Simulation summary

We ran r²SCAN+rVV10 on a neutral Al atom on Ga's site in clean GaAs(001)-c(4×4)β, strained by +3.0% in its plane (1.35 nm² cell) and found that its mean length of the Al atom's bonds to the host (in the third atomic layer) is 2.53 Å, its mean length of the Al atom's bonds to the host (in the fifth atomic layer) is 2.48 Å, its mean length of the Al atom's bonds to the host (in the seventh atomic layer) is 2.48 Å and its mean length of the Al atom's bonds to the host (in the ninth atomic layer) is 2.48 Å.